B3-type ZnO:Sn with cation-site occupancies of 4.17% Sn and 4.17% compensating vacancies, zero stress, one Zn₄₄Sn₂O₄₈ special quasirandom structure (SQS)
functional: r2SCAN+rVV10
effective coordination number of Sn: 3.9
mean bond length of Sn: 1.970 Å
effective coordination number of Zn: 4.0
mean bond length of Zn: 1.963 Å
effective coordination number of O: 3.8
mean bond length of O: 1.964 Å